First-principles data

PBE0-D3(BJ)/SMD//B3LYP-D4 predicts that aqueous Al-O scission with H3PO4 as the etching species (Al(OH)F(H2O)-OAl(OH)2(H2O) cluster for Al2O3) (microsolvated by 3 extra waters, 1 mol/L etchant, metal binds the entering ligand first) (remark: this method missed its lab check; the change with temperature is unreliable; the metal has fewer neighbors than in many solids, so may react far more easily than its film; the metal may hold too few waters; ωB97M-V's barriers on metals are below measured ones; forms with a further bridge, which can be much lower, were left out) has a common logarithm of the transition-state theory (TST) rate per bond per second in 1 molar etchant at 80 °C of 6.5 and a common logarithm of the transition-state theory (TST) rate per bond per second in 1 molar etchant at 160 °C of 7.8. PBE0-D3(BJ)/SMD//B3LYP-D4 predicts that Si–Ge scission by 2 HF(aq) in the Si(GeH3)(OH)2-GeH3 cluster representing SiGe (associative route in 1 M pre-associated etchant with 3 extra explicit solvent waters) (remark: this method missed its lab check; the change with temperature is unreliable; ωB97M-V's barriers for Ge and SiGe are far above those from measured etch rates) has a log10 of the reaction rate per bond in 1/s from the Eyring equation at 80 °C with the preassociated etchant complex at 1 M of 1.2. PBE0-D3(BJ)/SMD//B3LYP-D4 predicts that aqueous-phase scission of the germanium–silicon bond in GeH(GeH3)(SiH3)-SiH3 (a molecular model for SiGe) by the OH⁻ ion (3 extra explicit H2O, [etchant] = 1 M, direct route, no adduct) (remark: this method missed its lab check; the change with temperature is unreliable; ωB97M-V's barriers for Ge and SiGe are far above those from measured etch rates) has a common logarithm of the transition-state theory (TST) rate per bond per second in 1 molar etchant at 80 °C of -8.1. LC-ωPBE-D3(BJ)/SMD//B3LYP-D4 gives silicon nitride Si-N scission by HF2⁻ with NH4⁺ (aqueous, cluster model Si(OH)3-NH2) (associative route in 1 M pre-associated etchant with 3 extra explicit solvent waters) (remark: this method missed its lab check; the change with temperature is unreliable; ωB97M-V's Si-N barriers are far below those from measured etch rates) a log10 of the reaction rate per bond in 1/s from the Eyring equation at 80 °C with the preassociated etchant complex at 1 M of 8.2. LC-ωPBE-D3(BJ)/SMD//B3LYP-D4 predicts that the aqueous oxidation of the Ge-H bond of GeH(GeH3)2-H (a cluster model of germanium) by peracetic acid (3 further explicit waters, etchant at 1 mol/L, one-step oxidation) (remark: this method missed its lab check; the change with temperature is unreliable; B3LYP-D4 and ωB97M-V disagree, so the saddle may be misplaced; ωB97M-V's barriers for Ge and SiGe are far above those from measured etch rates) has a common logarithm of the transition-state theory (TST) rate per bond per second in 1 molar etchant at 80 °C of -9.7. r2SCAN-D4/SMD//B3LYP-D4 predicts that the aqueous cleavage of the Si-O bond of Si(CH3)-O at a corner of the cage Si4O6, whose other corners bear H (a cluster model of a low-k organosilicate) by HF2⁻ (associative pathway, 3 additional explicit waters, etchant concentration 1 mol/L) (remark: this method missed its lab check; the change with temperature is unreliable) has a common logarithm of the transition-state theory (TST) rate per bond per second in 1 molar etchant at 80 °C of 4.7. r2SCAN-D4/SMD//B3LYP-D4 predicts that the aqueous cleavage of the In-O bond of [In(OH)3-OSi(OH)3]⁻ (a cluster model of a silicate of In) by F⁻ (microsolvated by 3 extra waters, 1 mol/L etchant, metal binds the entering ligand first) (remark: this method missed its lab check; the change with temperature is unreliable; continuum solvation is poor at so high a charge; the metal has fewer neighbors than in many solids, so may react far more easily than its film; the metal may hold too few waters; ωB97M-V's barriers on metals are below measured ones; forms with a further bridge, which can be much lower, were left out) has a common logarithm of the transition-state theory (TST) rate per bond per second in 1 molar etchant at 80 °C of 7.8. PBE0-D3(BJ)/SMD//B3LYP-D4 predicts that the aqueous cleavage of the Al-O bond of Al(OH)2(H2O)-OAl(OH)2(H2O) (a cluster model of Al2O3) by Cl⁻ (3 further explicit waters, etchant at 1 mol/L, a path on which the metal first binds the new group) (remark: this method missed its lab check; the change with temperature is unreliable; the metal has fewer neighbors than in many solids, so may react far more easily than its film; the metal may hold too few waters; ωB97M-V's barriers on metals are below measured ones; forms with a further bridge, which can be much lower, were left out) has a common logarithm of the transition-state theory (TST) rate per bond per second in 1 molar etchant at 80 °C of 5.8. r2SCAN-D4/SMD//B3LYP-D4 gives the aqueous reaction of the HF2⁻ ion with ZrF3-NHZr(OH)3 (a model cluster for the oxidised surface of zirconium nitride) that breaks the Zr–N bond (microsolvated by 3 extra waters, 1 mol/L etchant, metal binds the entering ligand first) (remark: this method missed its lab check; the change with temperature is unreliable; another path, with a much lower barrier, may be taken instead; the metal has fewer neighbors than in many solids, so may react far more easily than its film; the metal may hold too few waters; ωB97M-V's barriers on metals are below measured ones; forms with a further bridge, which can be much lower, were left out) a common logarithm of the transition-state theory (TST) rate per bond per second in 1 molar etchant at 80 °C of 1.5. LC-ωPBE-D3(BJ)/SMD//B3LYP-D4 gives the oxidation of the Ge–Ge bond in the Ge model cluster Ge(GeH3)3-GeH3 by aqueous H2O2 (3 additional explicit water molecules, 1 M etchant, single-step oxidation) (remark: this method missed its lab check; the change with temperature is unreliable; B3LYP-D4 and ωB97M-V disagree, so the saddle may be misplaced; ωB97M-V's barriers for Ge and SiGe are far above those from measured etch rates) a common logarithm of the transition-state theory (TST) rate per bond per second in 1 molar etchant at 80 °C of -19.8. r2SCAN-D4/SMD//B3LYP-D4 gives aqueous-phase scission of the yttrium–oxygen bond in YF2(H2O)-OY(OH)2(H2O) (a molecular model for Y2O3) by H2O2 (whose oxygen–oxygen bond stays intact) (microsolvated by 3 extra waters, 1 mol/L etchant, metal binds the entering ligand first) (remark: this method missed its lab check; the change with temperature is unreliable; the metal has fewer neighbors than in many solids, so may react far more easily than its film; the metal may hold too few waters; ωB97M-V's barriers on metals are below measured ones; forms with a further bridge, which can be much lower, were left out) a common logarithm of the transition-state theory (TST) rate per bond per second in 1 molar etchant at 80 °C of 7.6. DLPNO-CCSD(T)/CBS//B3LYP-D4 plus ωB97M-V/SMD solvation predicts that Si–Si bond rupture in aqueous medium with HF as the etching species (silicon represented by the cluster Si(SiH3)F2–SiH3) (associative pathway, 3 additional explicit waters, etchant concentration 1 mol/L) (remark: this method missed its lab check; the change with temperature is unreliable) has a common logarithm of the transition-state theory (TST) rate per bond per second in 1 molar etchant at 80 °C of -1.0. ωB97M-V/C-PCM//B3LYP-D4 predicts that OH⁻-mediated Si–N bond breaking in the Si(NH2)3-NHSi(OH)3 cluster model of silicon nitride in water (associative pathway, 3 additional explicit waters, etchant concentration 1 mol/L) (remark: this method missed its lab check; the change with temperature is unreliable; ωB97M-V's Si-N barriers are far below those from measured etch rates) has a common logarithm of the transition-state theory (TST) rate per bond per second in 1 molar etchant at 80 °C of 3.2. ωB97M-V/C-PCM//B3LYP-D4 gives the Si–N bond-breaking reaction between H3PO4 and Si(NH2)3-NHSiH3 (silicon nitride in the cluster approximation) under aqueous conditions (associative pathway, 3 additional explicit waters, etchant concentration 1 mol/L) (remark: this method missed its lab check; the change with temperature is unreliable; probably overstates the barrier, as another protonated group would leave first; ωB97M-V's Si-N barriers are far below those from measured etch rates) a common logarithm of the transition-state theory (TST) rate per bond per second in 1 molar etchant at 80 °C of 1.5 and a common logarithm of the transition-state theory (TST) rate per bond per second in 1 molar etchant at 160 °C of 3.5. PBE0-D3(BJ)/SMD//B3LYP-D4 predicts that the aqueous cleavage of the B-O bond of B(OH)2-OPO(OH)2 (a cluster model of borophosphosilicate glass) by acid hydrolysis with H3O⁺ (associative pathway, 3 additional explicit waters, etchant concentration 1 mol/L) (remark: this method missed its lab check; the change with temperature is unreliable; probably too high, as the hydronium must stay beside the bond) has a common logarithm of the transition-state theory (TST) rate per bond per second in 1 molar etchant at 80 °C of 5.2 and a common logarithm of the transition-state theory (TST) rate per bond per second in 1 molar etchant at 160 °C of 4.5. PBE0-D3(BJ)/SMD//B3LYP-D4 predicts that the aqueous cleavage of the In-O bond of In(OH)2(H2O)-OIn(OH)2(H2O) (a cluster model of In2O3) by OH⁻ (3 further explicit waters, etchant at 1 mol/L, hydrolysis) (remark: this method missed its lab check; the change with temperature is unreliable; the metal has fewer neighbors than in many solids, so may react far more easily than its film; the metal may hold too few waters; ωB97M-V's barriers on metals are below measured ones; forms with a further bridge, which can be much lower, were left out) has a common logarithm of the transition-state theory (TST) rate per bond per second in 1 molar etchant at 80 °C of 9.7.